We ran DFT (PBEsol) on monoclinic NbW2ZrSi4 [Pm, #6] and found that its average volume per atom is 15.1 A^3/atom.
When the (10-10) face of trigonal Hf2TiCN2 [P-3m1, #164] (slab thickness = 5.5 Å) is calculated with MS2, the work function Φ is 3.78 eV.
When the (100) surface of NbWMoSi6 [Fmm2] (4.6 Å film) is calculated with PET-OMat-S (machine-learned potential), the surface formation energy is 1.90 J/m^2.
When the (10-10) face of rhombohedral AgLiCl2 [R-3m, #166] (slab thickness = 7.5 Å) is calculated with DFT (PBEsol), the surface formation energy is 0.25 J/m^2.
We ran DFT (PBEsol) on monoclinic Cu4In3AlO8 [P2/m, #10] and found that its B0 is 143 GPa.
When a neutral Si vacancy defect (10-fold site) in orthorhombic Ta5Si3 [Fmmm, #69] (32-atom simulation cell) is calculated with DFT (r2SCAN), the mean radial shift ⟨Δr⟩ of the defect's first neighbours (negative if inward) is -0.012 angstrom and the largest displacement magnitude among host-lattice atoms is 0.068 angstrom.
We ran DFT-LDA on the (11-20) face of trigonal InGaAlAs3 [P3m1, #156] (slab thickness = 8.3 Å) (remark: doubtful: it includes the strain energy of another functional's geometry) and found that its surface formation energy is 0.74 J/m^2.
When Ba4Sn3PbS8 [P1] is calculated with PET-OMat-S (machine-learned potential), the transverse sound velocity vt of the polycrystalline aggregate is 1.552 km s⁻¹ and the θD from elastic constants is 163.6 K.
When a neutral S vacancy defect (next to 4 Cd) in trigonal Cd3Hg3S2Se4 [P3m1, #156] (vs. pure elements, 36 atoms/cell) is calculated with MACE-MPA-0+D3(BJ) (machine-learned potential), the formation enthalpy is 2.76 eV.
When the (010) face of monoclinic In4AlSb5 [Cm, #8] (slab thickness = 9.1 Å) is calculated with DFT (PBEsol), the CBM depth below vacuum is 3.91 eV.
We ran DFT (PBE) on the (110) face of orthorhombic ScTaGe4 [F222, #22] (slab thickness = 8.9 Å) and found that its work function Φ is 3.83 eV.
We ran DFT-LDA on a slab model of the (001) surface of CaBr2 (≈11 Å thick, Ca → Pb substitution at the outermost Ca sites) and found that its CBM depth below vacuum is 3.47 eV.
We ran DFT (PBEsol) on monoclinic Hf5ZrAlGaN2 [Cm, #8] and found that its average volume per atom is 16.3 A^3/atom.
We ran DFT (PBEsol) on the (010) face of orthorhombic Ta2W3Mo [Cmm2, #35] (slab thickness = 9.1 Å) and found that its work function Φ is 4.84 eV.
We ran PBE+D3(BJ) on the (11-20) face of trigonal GaAlN2 [P3m1, #156] (slab thickness = 7.9 Å) (remark: doubtful: it includes the strain energy of another functional's geometry) and found that its surface formation energy is 2.37 J/m^2.
When hexagonal Li5Mg [P-62m, #189] is calculated with DFT (PBE), the calculated density is 0.810 g cm⁻³, the mean distance to the closest neighbouring atom is 3.045 angstrom, the unit-cell parameter a is 5.276 angstrom, the unit cell dimension c is 5.017 angstrom, the average distance between Mg and its 12 nearest neighbours is 3.055 angstrom and the average distance between Li and its 12 nearest neighbours is 3.055 angstrom.
We ran LAK on Te at the S position (site 2 of 2) in trigonal Mg3S2Se [P3m1, #156] (site fraction 1/8) (remark: doubtful: it includes the strain energy of another functional's geometry) and found that its substitutional energy is 1.83 eV.
When N at the O position (3-fold site) in high-temperature clinoenstatite (MgSiO3) (doped with 8.33% nitrogen) is calculated with HSE06@PBE, the theoretical E_gap (HOMO-LUMO) is 2.975 eV, the net spin magnetic moment per cell is 1 Bohr magnetons and the maximum spin magnetic moment on a single atom is 0.284 Bohr magnetons.
When a neutral Fe vacancy defect in rhombohedral BiFeO3 (vs. pure elements, 40 atoms/cell) is calculated with r2SCAN+rVV10 (remark: doubtful: it includes the strain energy of another functional's geometry), the formation enthalpy is 4.82 eV.
When neutral antisite Mo on the Te sublattice in 2H-MoTe2 (in the molybdenum-rich limit, using a cell of 24 atoms) is calculated with rev-vdW-DF2, the formation enthalpy is 3.77 eV.
When Ta at the Nb position in hexagonal NbMoSe2Te2 [P-6m2, #187] (site fraction 1/4) is calculated with DFT (r2SCAN) (remark: doubtful: it includes the strain energy of another functional's geometry), the substitutional energy is 0.10 eV.
When a sheet of VCrBr5Cl is calculated with MS2, the magnetic moment is 0.62 μB/atom.
We ran DFT (r2SCAN) on the (010) face of monoclinic Al3InP2Sb2 [Cm, #8] (slab thickness = 10.6 Å) and found that its theoretical Eg is 1.10 eV.
We ran PET-OMAD-S (machine-learned potential) on monoclinic GeSnSi4N8 [Pm, #6] and found that its G_VRH is 78.33 GPa, its modulus of elasticity (Hill average) is 205.2 GPa, its ω_max(Γ) of the simulation cell is 994.0 cm⁻¹, its ΔE_mix vs. Pm GeSi5N8 and Pm GeSn5N8 is 90.71 meV/atom, its νH is 0.310 and its Vickers hardness predicted by an empirical model is 11.83 GPa.